Relaxed structures from a DFT study of C on As's site at the As core of the 30° Shockley partial in AlAs (F-43m)

They can include metastable forms and reference structures, such as a clean host or a free molecule. Learned potentials proposed many of the starting structures, and made any amorphous part.

The defect in the dipole's cell (Al288As287C, charge -1), relaxed in r2SCAN:
576
Lattice="21.4726 -19.6914 0.9582 20.3661 19.6914 -0.876 0 0 16.0645" pbc="T T T"
As 12.515 9.417 -0.376
Al 14.85 10.228 -0.254
Al 28.768 10.249 -0.316
As 17.21 6.136 -0.206
As 24.184 6.133 -0.177
Al 19.535 6.948 -0.174
Al 26.496 6.952 -0.233
As 19.513 9.407 -0.187
As 26.466 9.409 -0.236
Al 21.834 10.224 -0.183
As 14.88 12.693 -0.229
Al 17.213 13.51 -0.154
Al 24.154 13.503 -0.18
Al 24.251 3.675 -0.12
As 21.839 12.681 -0.147
As 17.282 15.97 -0.065
As 24.171 15.956 -0.1
Al 15.188 0.409 0.012
Al 22.055 0.397 0.026
Al 19.618 16.805 -0.044
As 12.952 -0.475 0.094
Al 26.906 -2.863 0.223
Al 13 -2.922 0.29
As 29.342 -6.954 0.384
Al 10.73 -6.262 0.443
As 10.755 -3.855 0.421
As 31.693 -3.597 0.37
Al 31.671 -6.083 0.474
As 8.402 -7.003 0.592
Al 6.101 -2.891 0.702
Al 34.05 -2.818 0.826
As 6.197 -0.429 0.755
Al 3.964 0.437 0.917
As 41.294 -0.423 1.059
Al 38.992 0.41 1.126
As 34.216 -0.373 1.225
As 4.261 2.879 1.202
Al 6.64 3.637 1.255
As 9.599 -0.603 1.411
As 6.668 6.113 1.369
Al 34.546 3.755 1.475
As 34.583 6.205 1.511
As 32.238 3.023 1.634
Al 9.003 6.93 1.557
Al 11.348 10.263 1.609
As 11.443 2.817 1.666
As 13.707 6.137 1.71
Al 29.953 7.015 1.656
As 29.936 9.461 1.674
Al 13.755 3.674 1.788
Al 27.721 3.684 1.826
As 20.703 6.131 1.842
As 27.661 6.146 1.768
Al 23.021 6.948 1.831
Al 16.036 6.952 1.79
As 16.023 9.414 1.767
As 22.994 9.406 1.821
Al 18.351 10.229 1.82
Al 25.309 10.225 1.781
As 25.305 12.681 1.812
As 30.08 -0.428 1.919
As 18.447 2.859 1.89
As 25.416 2.859 1.892
Al 20.766 3.673 1.902
As 18.369 12.69 1.856
Al 20.693 13.511 1.871
Al 23.07 16.806 1.931
As 23.247 -0.423 2.037
Al 11.747 0.381 2.006
Al 18.578 0.404 2.047
Al 25.554 0.401 2.003
As 20.747 15.971 1.958
As 16.27 -0.415 2.084
As 18.767 -16.816 2.206
Al 21.085 -15.99 2.167
As 21.147 -13.528 2.247
As 21.074 -3.692 2.18
Al 16.425 -2.87 2.208
Al 23.391 -2.878 2.183
Al 16.527 -12.687 2.307
Al 23.473 -12.715 2.254
As 23.493 -10.251 2.283
As 16.528 -10.232 2.332
Al 18.843 -9.421 2.286
Al 25.823 -9.44 2.326
As 18.819 -6.963 2.269
As 25.812 -6.976 2.298
Al 21.135 -6.15 2.251
As 14.134 -3.708 2.313
As 28.097 -3.69 2.272
Al 9.566 -2.945 2.331
Al 30.421 -2.83 2.307
Al 32.215 0.67 2.302
Al 14.174 -6.16 2.351
Al 28.14 -6.15 2.368
As 30.497 -10.28 2.471
Al 11.887 -9.426 2.459
As 11.866 -6.975 2.48
As 32.841 -6.947 2.514
Al 7.247 -6.185 2.609
Al 7.557 0.378 2.624
Al 35.186 -6.158 2.727
As 7.266 -3.739 2.657
As 35.244 -3.696 2.815
Al 37.6 -2.884 2.909
As 2.881 -0.422 2.945
Al 0.583 0.414 3.022
As 37.826 -0.428 3.112
Al 35.524 0.378 3.214
As 7.843 2.788 3.263
As 35.667 2.862 3.444
Al 33.429 7.008 3.539
Al 10.197 3.582 3.607
As 10.185 6.071 3.594
As 12.514 9.416 3.642
Al 31.142 3.828 3.674
As 31.1 6.261 3.661
Al 12.512 6.938 3.695
Al 28.778 10.255 3.697
As 14.937 2.856 3.836
As 28.886 2.861 3.824
As 17.209 6.132 3.813
As 24.189 6.135 3.837
Al 19.535 6.947 3.845
Al 26.5 6.961 3.781
As 19.516 9.408 3.829
As 26.471 9.417 3.779
Al 14.849 10.234 3.763
Al 21.838 10.228 3.834
As 14.871 12.701 3.791
Al 24.17 13.514 3.836
As 21.941 2.856 3.919
Al 17.268 3.671 3.884
Al 24.25 3.676 3.893
As 21.851 12.689 3.868
Al 17.206 13.512 3.866
As 24.228 15.977 3.91
As 19.776 -0.42 4.049
As 26.683 -0.422 4.046
Al 22.078 0.4 4.032
Al 28.989 0.383 3.963
As 17.264 15.973 3.961
Al 19.598 16.804 3.977
Al 15.046 0.404 4.062
As 22.237 -16.814 4.168
Al 17.606 -15.993 4.229
Al 24.572 -15.993 4.173
As 17.599 -3.694 4.214
As 24.571 -3.699 4.214
Al 19.904 -2.875 4.18
Al 26.894 -2.87 4.247
As 12.701 -0.426 4.171
As 17.669 -13.527 4.301
As 24.635 -13.531 4.264
Al 19.986 -12.707 4.262
Al 26.973 -12.727 4.323
As 27.001 -10.256 4.345
As 20 -10.244 4.292
Al 22.322 -9.43 4.288
As 15.348 -6.972 4.344
As 22.304 -6.969 4.268
Al 24.63 -6.158 4.292
Al 17.655 -6.15 4.279
Al 12.94 -2.878 4.297
As 13.061 -10.239 4.437
Al 15.371 -9.424 4.353
As 29.346 -6.949 4.4
As 31.709 -3.588 4.382
Al 29.333 -9.427 4.454
Al 10.678 -6.115 4.474
Al 31.677 -6.078 4.488
As 10.618 -3.62 4.468
As 8.392 -6.986 4.605
Al 6.189 -2.89 4.709
Al 34.089 -2.848 4.829
As 6.486 -0.429 4.763
Al 4.136 0.402 4.92
Al 32.285 0.67 4.892
As 41.233 -0.423 5.085
Al 38.934 0.413 5.16
As 4.282 2.861 5.209
As 34.428 -0.439 5.259
Al 6.633 3.657 5.261
As 6.671 6.128 5.375
Al 34.569 3.763 5.477
As 34.589 6.214 5.531
Al 9.01 6.929 5.566
Al 11.348 10.267 5.626
As 11.398 2.791 5.716
As 32.281 3.003 5.654
As 13.694 6.121 5.732
Al 29.947 7.022 5.686
As 29.933 9.465 5.695
Al 13.737 3.653 5.816
Al 27.71 3.687 5.816
As 27.655 6.148 5.782
Al 16.028 6.944 5.807
Al 23.023 6.945 5.847
As 16.019 9.408 5.781
As 22.991 9.402 5.838
Al 18.349 10.225 5.835
Al 25.306 10.217 5.798
As 25.295 12.67 5.834
As 18.455 2.859 5.908
As 25.407 2.858 5.906
Al 20.772 3.673 5.919
As 20.706 6.131 5.858
As 18.37 12.686 5.868
Al 20.695 13.51 5.883
Al 23.077 16.809 5.933
As 16.299 -0.419 6.046
As 30.276 -0.362 5.96
Al 18.6 0.404 6.034
Al 25.518 0.4 6.034
As 20.755 15.971 5.963
As 23.218 -0.426 6.066
As 18.753 -16.815 6.223
Al 21.075 -15.989 6.183
As 21.068 -3.693 6.205
Al 16.424 -2.874 6.208
Al 23.386 -2.88 6.204
As 21.144 -13.527 6.262
Al 16.532 -12.683 6.325
Al 23.469 -12.706 6.27
As 23.495 -10.244 6.298
Al 18.843 -9.419 6.307
Al 25.826 -9.433 6.342
As 18.814 -6.961 6.293
As 25.822 -6.967 6.313
Al 21.132 -6.151 6.272
As 14.126 -3.707 6.285
As 28.122 -3.668 6.284
Al 30.452 -2.794 6.319
Al 11.652 0.388 6.277
As 16.528 -10.228 6.357
Al 11.887 -9.436 6.445
As 11.869 -6.989 6.434
Al 14.175 -6.162 6.351
Al 28.152 -6.135 6.383
As 30.5 -10.281 6.484
As 32.839 -6.944 6.531
Al 7.237 -6.211 6.639
Al 9.539 -3.006 6.627
As 7.233 -3.767 6.717
Al 35.183 -6.156 6.755
As 35.232 -3.693 6.858
Al 37.587 -2.876 6.939
As 2.894 -0.415 6.902
Al 7.375 0.434 6.934
Al 0.594 0.415 6.994
As 37.783 -0.417 7.173
As 9.542 -0.605 7.253
Al 35.478 0.437 7.302
As 7.786 2.854 7.303
As 35.669 2.897 7.471
As 10.175 6.083 7.615
Al 33.421 7.022 7.557
Al 10.17 3.6 7.654
Al 31.121 3.766 7.666
As 31.109 6.218 7.669
Al 12.507 6.94 7.715
As 12.514 9.418 7.658
Al 28.767 10.243 7.718
As 28.853 2.887 7.83
As 17.214 6.141 7.829
Al 26.495 6.948 7.801
As 19.514 9.409 7.846
As 26.464 9.404 7.797
Al 14.851 10.23 7.78
As 14.881 12.694 7.805
Al 29.025 0.435 7.913
As 14.958 2.857 7.853
As 21.937 2.853 7.941
Al 17.276 3.684 7.898
Al 24.249 3.673 7.914
As 24.182 6.13 7.857
Al 19.538 6.95 7.86
Al 21.835 10.224 7.851
As 21.838 12.683 7.886
Al 17.215 13.511 7.88
Al 24.153 13.501 7.856
As 24.178 15.958 7.931
As 26.722 -0.412 8.031
As 17.285 15.972 7.969
Al 19.623 16.806 7.992
As 19.734 -0.416 8.083
Al 15.223 0.411 8.078
Al 22.048 0.396 8.061
As 22.239 -16.814 8.175
Al 24.573 -15.993 8.179
As 17.574 -3.685 8.236
As 24.582 -3.695 8.227
Al 19.886 -2.872 8.199
As 12.98 -0.456 8.175
Al 17.615 -15.988 8.253
As 17.674 -13.524 8.319
As 24.636 -13.531 8.271
Al 19.99 -12.706 8.281
Al 26.974 -12.729 8.338
As 20.006 -10.244 8.308
Al 22.327 -9.43 8.306
As 22.31 -6.969 8.284
Al 24.636 -6.156 8.307
Al 17.639 -6.143 8.299
Al 13.008 -2.919 8.32
Al 26.905 -2.863 8.255
As 27 -10.258 8.361
Al 15.356 -9.414 8.372
As 15.325 -6.957 8.367
As 29.343 -6.955 8.417
As 31.694 -3.597 8.403
As 13.037 -10.21 8.464
Al 29.334 -9.435 8.47
Al 10.743 -6.294 8.502
Al 31.672 -6.083 8.508
As 10.771 -3.886 8.508
As 8.401 -7.01 8.624
Al 6.113 -2.9 8.743
Al 34.051 -2.818 8.859
As 6.163 -0.429 8.868
Al 3.927 0.436 8.984
As 41.307 -0.422 9.1
Al 39.001 0.409 9.161
As 4.243 2.882 9.236
As 34.217 -0.373 9.255
Al 6.604 3.677 9.307
As 6.658 6.139 9.408
Al 34.547 3.755 9.506
As 34.583 6.206 9.542
Al 9.005 6.923 9.596
Al 11.347 10.261 9.645
As 11.431 2.807 9.72
As 32.238 3.024 9.665
As 13.702 6.134 9.745
Al 29.953 7.019 9.691
As 29.935 9.465 9.712
As 9.599 -0.616 9.777
Al 13.747 3.671 9.826
As 27.661 6.147 9.803
Al 16.032 6.95 9.824
As 16.022 9.413 9.8
Al 25.307 10.222 9.815
As 25.302 12.676 9.846
As 30.08 -0.428 9.95
As 18.443 2.858 9.93
As 25.417 2.859 9.926
Al 20.763 3.672 9.938
Al 27.721 3.685 9.859
As 20.702 6.13 9.877
Al 23.02 6.947 9.865
As 22.992 9.404 9.855
Al 18.35 10.228 9.854
As 18.37 12.69 9.89
Al 20.696 13.512 9.907
Al 25.554 0.401 10.034
As 20.756 15.972 9.993
Al 23.082 16.807 9.973
As 23.247 -0.424 10.068
Al 11.784 0.386 10.134
Al 18.574 0.404 10.096
As 18.77 -16.818 10.239
Al 21.088 -15.992 10.202
As 21.073 -3.693 10.212
Al 16.416 -2.865 10.249
Al 23.391 -2.879 10.215
As 16.264 -0.41 10.16
As 21.15 -13.53 10.279
Al 16.527 -12.686 10.339
Al 23.476 -12.716 10.29
As 23.495 -10.253 10.316
Al 18.843 -9.42 10.318
As 18.818 -6.963 10.3
As 25.813 -6.979 10.331
Al 21.135 -6.15 10.283
As 28.097 -3.691 10.304
Al 30.421 -2.83 10.339
Al 32.215 0.67 10.332
As 16.528 -10.231 10.364
Al 25.825 -9.444 10.362
Al 28.14 -6.15 10.4
Al 14.165 -6.148 10.391
As 14.119 -3.692 10.358
As 30.498 -10.285 10.505
Al 11.884 -9.416 10.508
As 32.841 -6.948 10.547
Al 9.579 -3.004 10.459
As 11.858 -6.963 10.556
Al 7.244 -6.197 10.645
As 7.263 -3.753 10.699
Al 35.186 -6.159 10.761
As 35.244 -3.697 10.847
Al 7.512 0.394 10.771
Al 37.6 -2.885 10.942
As 2.892 -0.422 11.024
As 37.827 -0.429 11.143
Al 0.591 0.413 11.073
Al 35.524 0.377 11.244
As 7.818 2.81 11.294
As 35.669 2.861 11.474
As 10.179 6.054 11.633
Al 33.43 7.006 11.571
Al 10.183 3.557 11.68
Al 31.143 3.828 11.706
As 31.101 6.261 11.694
Al 12.503 6.925 11.735
As 12.512 9.407 11.676
Al 28.78 10.268 11.735
As 17.202 6.125 11.847
Al 26.502 6.966 11.814
As 26.474 9.424 11.813
Al 14.844 10.228 11.798
As 14.87 12.696 11.824
As 14.917 2.844 11.875
As 28.886 2.861 11.856
Al 17.25 3.664 11.92
Al 24.251 3.679 11.926
As 24.191 6.138 11.87
Al 19.529 6.944 11.879
As 19.515 9.405 11.863
Al 21.838 10.228 11.868
As 21.856 12.69 11.902
Al 17.204 13.509 11.899
Al 24.176 13.518 11.874
As 24.245 15.98 11.947
Al 28.99 0.383 11.994
As 21.943 2.857 11.952
As 17.264 15.97 11.993
Al 19.598 16.802 12.01
As 19.784 -0.421 12.085
As 26.684 -0.422 12.077
Al 14.988 0.392 12.139
Al 22.083 0.401 12.066
As 22.238 -16.815 12.205
Al 24.573 -15.996 12.22
As 17.598 -3.695 12.247
As 24.572 -3.7 12.245
Al 19.903 -2.876 12.212
Al 17.607 -15.994 12.261
As 17.67 -13.528 12.331
As 24.636 -13.533 12.302
Al 19.987 -12.708 12.294
As 20.001 -10.245 12.323
Al 22.323 -9.431 12.32
As 22.305 -6.97 12.299
Al 24.631 -6.159 12.324
Al 17.655 -6.15 12.311
Al 26.895 -2.87 12.279
Al 12.908 -2.846 12.34
As 12.631 -0.403 12.333
Al 26.975 -12.733 12.377
As 27.001 -10.26 12.385
Al 15.371 -9.421 12.385
As 15.347 -6.969 12.376
As 29.346 -6.95 12.432
As 31.708 -3.588 12.414
As 13.065 -10.243 12.473
Al 29.333 -9.429 12.487
Al 31.676 -6.079 12.521
As 8.394 -6.972 12.647
Al 10.665 -6.058 12.554
As 10.587 -3.558 12.624
Al 6.212 -2.885 12.766
Al 34.088 -2.849 12.861
As 6.55 -0.439 12.895
Al 32.285 0.669 12.922
Al 4.188 0.395 13.001
As 41.224 -0.425 13.122
Al 38.929 0.413 13.194
As 34.427 -0.44 13.289
As 4.292 2.857 13.25
Al 6.654 3.617 13.338
As 6.678 6.1 13.425
Al 34.57 3.759 13.508
As 34.592 6.209 13.561
Al 9.007 6.927 13.601
As 32.281 3.001 13.685
Al 29.947 7.024 13.718
As 29.934 9.467 13.728
Al 11.346 10.264 13.657
As 11.329 2.667 13.775
Al 27.711 3.689 13.848
As 13.67 6.073 13.765
As 27.657 6.15 13.814
Al 16.006 6.919 13.838
As 16.01 9.389 13.813
Al 25.317 10.238 13.831
As 18.455 2.859 13.937
As 25.409 2.859 13.938
Al 13.669 3.584 13.852
Al 20.772 3.675 13.95
As 20.708 6.134 13.89
Al 23.027 6.953 13.878
As 23.001 9.413 13.87
Al 18.341 10.215 13.867
As 18.367 12.679 13.9
As 25.322 12.698 13.869
Al 20.692 13.506 13.915
As 30.276 -0.362 13.992
As 20.753 15.967 13.994
Al 23.077 16.805 13.964
As 16.306 -0.424 14.078
As 23.224 -0.426 14.098
Al 18.601 0.404 14.065
Al 25.522 0.401 14.066
Al 21.075 -15.989 14.219
As 21.071 -3.694 14.235
Al 16.417 -2.879 14.241
Al 23.387 -2.88 14.235
As 18.752 -16.815 14.256
As 21.143 -13.526 14.296
Al 23.469 -12.707 14.306
As 23.494 -10.244 14.332
Al 18.844 -9.42 14.337
As 18.817 -6.963 14.323
As 25.821 -6.967 14.346
Al 21.134 -6.152 14.302
As 14.122 -3.704 14.314
As 28.122 -3.669 14.316
Al 16.533 -12.684 14.355
As 16.531 -10.229 14.386
Al 25.826 -9.433 14.379
Al 14.177 -6.154 14.382
Al 28.151 -6.135 14.415
Al 30.451 -2.794 14.351
As 30.498 -10.282 14.516
Al 11.888 -9.436 14.477
As 11.875 -6.991 14.469
Al 11.242 0.201 14.505
As 32.838 -6.946 14.563
Al 7.267 -6.15 14.679
Al 35.181 -6.157 14.787
As 7.299 -3.701 14.773
Al 9.522 -2.604 14.793
As 35.23 -3.694 14.889
As 2.884 -0.42 14.935
Al 37.584 -2.877 14.969
Al 7.785 0.234 15.031
Al 0.59 0.417 15.026
As 37.776 -0.418 15.204
C 9.548 -0.645 15.324
Al 35.473 0.437 15.334
As 7.837 2.752 15.347
As 35.667 2.897 15.504
As 10.178 6.096 15.646
Al 33.424 7.015 15.586
Al 10.158 3.619 15.672
Al 31.121 3.764 15.697
As 31.11 6.216 15.699
Al 12.508 6.939 15.742
Al 29.026 0.435 15.945
As 14.95 2.852 15.877
As 28.853 2.886 15.862
Al 17.269 3.679 15.924
As 21.939 2.854 15.97
As 19.744 -0.417 16.108
As 26.723 -0.412 16.064
As 22.242 -16.814 16.209
Al 24.58 -15.997 16.215
Al 19.89 -2.873 16.228
Al 17.613 -15.987 16.285
As 24.637 -13.534 16.305
Al 19.988 -12.705 16.313
As 20.005 -10.244 16.341
Al 22.326 -9.429 16.338
As 22.31 -6.968 16.316
Al 24.635 -6.154 16.339
Al 17.644 -6.147 16.329
As 17.58 -3.689 16.263
As 24.582 -3.694 16.259
As 17.672 -13.523 16.351
Al 26.978 -12.738 16.375
As 27.001 -10.264 16.395
Al 15.36 -9.417 16.401
As 15.332 -6.962 16.393
As 13.043 -10.22 16.488
Al 29.332 -9.433 16.501
